DFT results

the aqueous conversion of [NbO(H3SiO4)2(OH)(H2O)2] (distorted octahedral, singlet, ligand bound by 2 O, protonated at O ×6) to [NbO(H3SiO4)2(OH)(H2O)] (octahedral, singlet, ligand bound by 2 O and 1 OH, protonated at O ×5 and coordinated O) (balanced by liquid water; ligand, in any protonation state: silicate) was studied in ωB97M-V/SMD//B3LYP-D4 with no outer waters (remark: not checked against measurements), where its standard-state Gibbs free energy change (25 °C) equals 17.5 kJ mol⁻¹.
Within LC-ωPBE-D3(BJ)/SMD//B3LYP-D4 with no outer waters, the aqueous conversion of [Fe(CH2N5)2(H2O)4] (octahedral, quintet, ligand bound by 2 ring N) to [Fe(CH2N5)2(H2O)3] (trigonal bipyramidal, quintet, ligand bound by 2 ring N) (balanced by liquid water; ligand, in any protonation state: 5-aminotetrazolate) (remark: not checked against measurements) is found to have a standard-state Gibbs free energy change (25 °C) of 1.2 kJ mol⁻¹.
the aqueous conversion of [Au(C10H13N2O8)(OH)]⁻ (distorted square pyramidal, singlet, ligand bound by 2 amine N and 2 carboxyl O, protonated at carboxyl O) to [Au(C10H13N2O8)(OH)]⁻ (square planar, singlet, ligand bound by 2 amine N and 1 carboxyl O, protonated at carboxyl O) (ligand, in any protonation state: ethylenediaminetetraacetate) was studied in r2SCAN-D4/SMD//B3LYP-D4 with no outer waters (remark: not checked against measurements), where its standard-state Gibbs free energy change (25 °C) equals 6.5 kJ mol⁻¹.
the aqueous conversion of [Pb(C2H3N3)2(H2O)3]²⁺ (roughly square pyramidal, singlet, ligand bound by 2 ring N, protonated at ring N ×2) to [Pb(C2H3N3)2(H2O)2]²⁺ (seesaw, singlet, ligand bound by 2 ring N, protonated at ring N ×2) (balanced by liquid water; ligand, in any protonation state: 1,2,4-triazole) was studied in r2SCAN-D4/SMD//B3LYP-D4 with no outer waters (remark: not checked against measurements), where its standard-state Gibbs free energy change (25 °C) equals -1.0 kJ mol⁻¹.
Within LC-ωPBE-D3(BJ)/SMD//B3LYP-D4 with no outer waters, the aqueous conversion of [Fe(C6H5O7)(OH)(H2O)2]²⁻ (octahedral, quintet, ligand bound by 1 alcohol OH and 2 carboxyl O, protonated at coordinated alcohol O) to [Fe(C6H5O7)(OH)(H2O)3]²⁻ (octahedral, quintet, ligand bound by 1 alcohol OH and 1 carboxyl O, protonated at coordinated alcohol O) (balanced by liquid water; ligand, in any protonation state: citrate) (remark: not checked against measurements) is found to have a standard-state Gibbs free energy change (25 °C) of 34.2 kJ mol⁻¹.
the aqueous conversion of [Hf(C6H4O2)2(OH)(H2O)2]⁻ (pentagonal bipyramidal, singlet, ligand bound by 4 phenolic O) to [Hf(C6H4O2)(C6H5O2)(OH)2(H2O)]⁻ (octahedral, singlet, ligand bound by 3 phenolic O, protonated at phenolic O) (balanced by liquid water; ligand, in any protonation state: catecholate) was studied in PBE0-D3(BJ)/SMD//B3LYP-D4 with no outer waters (remark: not checked against measurements), where its standard-state Gibbs free energy change (25 °C) equals 5.0 kJ mol⁻¹.
the aqueous conversion of [Ce(H3SiO4)2(H2O)6]²⁺ (dodecahedral, singlet, ligand bound by 2 O, protonated at O ×6) to [Ce(H3SiO4)2(H2O)5]²⁺ (dodecahedral, singlet, ligand bound by 2 O and 1 OH, protonated at O ×5 and coordinated O) (balanced by liquid water; ligand, in any protonation state: silicate) was studied in LC-ωPBE-D3(BJ)/SMD//B3LYP-D4 with no outer waters (remark: not checked against measurements), where its standard-state Gibbs free energy change (25 °C) equals 4.9 kJ mol⁻¹.
Within LC-ωPBE-D3(BJ)/SMD//B3LYP-D4 with no outer waters, the aqueous conversion of [Ca(C2H5O7P2)(H2O)6]⁻ (distorted capped trigonal prismatic, singlet, ligand bound by 1 phosphoryl O, protonated at alcohol O and phosphoryl O) to [Ca(C2H5O7P2)(H2O)5]⁻ (pentagonal bipyramidal, singlet, ligand bound by 2 phosphoryl O, protonated at alcohol O and phosphoryl O) (balanced by liquid water; ligand, in any protonation state: 1-hydroxyethane-1,1-diphosphonate) (remark: not checked against measurements) is found to have a standard-state Gibbs free energy change (25 °C) of -6.5 kJ mol⁻¹.
the aqueous conversion of [ReO3(C2H4O2)(OH)] (distorted trigonal bipyramidal, singlet, ligand bound by 1 carboxyl O, protonated at carboxyl O) to [ReO3(C2H3O2)] (trigonal bipyramidal, singlet, ligand bound by 2 carboxyl O) (balanced by liquid water; ligand, in any protonation state: acetate) was studied in LC-ωPBE-D3(BJ)/SMD//B3LYP-D4 with no outer waters (remark: not checked against measurements), where its standard-state Gibbs free energy change (25 °C) equals 10.1 kJ mol⁻¹.
Within ωB97M-V/SMD//B3LYP-D4 with no outer waters, the aqueous conversion of [TaO(C7H4O3)(OH)2(H2O)]⁻ (distorted octahedral, singlet, ligand bound by 1 carboxyl O and 1 phenolic O) to [Ta(C7H4O3)(OH)4]⁻ (octahedral, singlet, ligand bound by 1 carboxyl O and 1 phenolic O) (balanced by liquid water; ligand, in any protonation state: salicylate) (remark: not checked against measurements) is found to have a standard-state Gibbs free energy change (25 °C) of -2.0 kJ mol⁻¹.
Within ωB97M-V/SMD//B3LYP-D4 with no outer waters, the aqueous conversion of [Sc(C2H4NO2)(OH)(H2O)4]⁺ (pentagonal bipyramidal, singlet, ligand bound by 1 amine N and 1 carboxyl O) to [Sc(C2H4NO2)(OH)(H2O)3]⁺ (octahedral, singlet, ligand bound by 1 amine N and 1 carboxyl O) (balanced by liquid water; ligand, in any protonation state: glycinate) (remark: not checked against measurements) is found to have a standard-state Gibbs free energy change (25 °C) of -3.4 kJ mol⁻¹.
the aqueous conversion of [CuF4(H2O)2]⁻ (octahedral, triplet) to [CuF4]⁻ (square planar, singlet) (atom balance closed with H2O(liq)) was studied in ωB97M-V/SMD//B3LYP-D4 with no outer waters (remark: not checked against measurements), where its standard-state Gibbs free energy change (25 °C) equals -3.0 kJ mol⁻¹.